Formula & Space group & Theory & Remark & Result & experiment \\
\hline
BaMg$_5$Tl$_2$ (011) & Immm, #71 & r2SCAN meta-GGA & - & work function φ 2.61 eV & - \\
half-Heusler niobium iron antimonide (100) with a tetragonal titanium trialuminide (001) overlayer & - & r²SCAN+rVV10 & - & shortest interatomic distance across the interface 2.38 Å; interfacial dipole 0.698 eV & - \\
YNi$_4$Si & Cmmm, #65 & r2SCAN meta-GGA & - & E$_{form}$ -0.59 eV/atom & - \\
tetragonal Ba$_2$HfS$_4$(001)/tetragonal tribarium silicate (001) & - & r²SCAN+rVV10 with HSE06 band edges & - & VBO (Ba$_2$HfS$_4$ relative to Ba$_3$SiO$_5$) -0.369 eV; CBO (Ba$_2$HfS$_4$ relative to Ba$_3$SiO$_5$) -3.69 eV & - \\
cubic cadmium telluride (110)/rhombohedral NaInS$_2$(10-14) & - & r²SCAN+rVV10 with HSE06 band edges & - & VBO (CdTe relative to NaInS$_2$) 0.841 eV; CBO (CdTe relative to NaInS$_2$) -0.671 eV & - \\
Fm-3m SnTe(110) on Pnma SrTa2O6(001) & - & r²SCAN+rVV10 & - & work per unit area to separate the interface into two free surfaces 0.565 J m⁻²; shortest interatomic distance across the interface 2.18 Å; interfacial dipole 0.905 eV & - \\
SrTi$_2$Sb$_2$O & P4/mmm, #123 & r2SCAN meta-GGA & - & energy liberated by reaction with solid Al 0.72 eV per Al atom; first-step aluminum uptake by weight of starting material 4.7 % & - \\
B2 ErMg(110) with a B2 VTc(111) overlayer, fit 2 & - & r²SCAN+rVV10 & - & work per unit area to separate the interface into two free surfaces 3.53 J m⁻²; shortest interatomic distance across the interface 2.52 Å; Φ(VTc) − Φ(ErMg) 0.374 eV & - \\
Fm-3m PbF2(110) on F-43m CdS(110) & - & r²SCAN+rVV10 & - & work per unit area to separate the interface into two free surfaces 0.682 J m⁻²; shortest interatomic distance across the interface 2.23 Å; interfacial dipole -1.11 eV & - \\
nickel(111) on a zirconia(101) (tetragonal zirconia type) substrate & - & r²SCAN+rVV10 & this method failed a lab check: a work of adhesion's change between two substrates & reversible work per unit area to separate the interface into two free surfaces 1.47 J m⁻²; work of adhesion (capped at twice the metal surface energy) 1.47 J m⁻²; wetting angle θ 114 ° & Ni on ZrO2: work of adhesion 0.9 J/m² (liquid metal) \\
hexagonal vanadium aluminum carbide (0001) deposited on trigonal GST(0001) & - & r²SCAN+rVV10 with HSE06 band edges & this method failed a lab check: a barrier's change between two metals on one substrate & Schottky barrier to the conduction band -0.140 eV; Schottky barrier to the valence band 0.473 eV & - \\
tetragonal copper indium diselenide (110) with a cubic lead telluride (110) overlayer & - & r²SCAN+rVV10 & - & work per unit area to separate the interface into two free surfaces 0.482 J m⁻²; shortest interatomic distance across the interface 2.86 Å; interfacial dipole -0.852 eV & - \\
Fm-3m Ni(100) on Pnma CaH2(100) & - & r²SCAN+rVV10 with HSE06 band edges & this method failed a lab check: a barrier's change between two metals on one substrate & Schottky barrier to the conduction band 1.08 eV; Schottky barrier to the valence band 3.05 eV & - \\
cubic lead telluride (100) with a cubic MgSe$_2$(100) overlayer & - & r²SCAN+rVV10 & - & work per unit area to separate the interface into two free surfaces 0.628 J m⁻²; shortest interatomic distance across the interface 2.96 Å; interfacial dipole 0.342 eV & - \\
cubic calcium fluoride (111) with a cubic silver chloride (111) overlayer & - & r²SCAN+rVV10 & - & work per unit area to separate the interface into two free surfaces 0.415 J m⁻²; shortest interatomic distance across the interface 2.43 Å; interfacial dipole 0.406 eV & - \\
Rh(111) on In2O3(0001) (corundum structure) & - & r²SCAN+rVV10 with HSE06 band edges & - & Schottky barrier to the conduction band 0.195 eV & - \\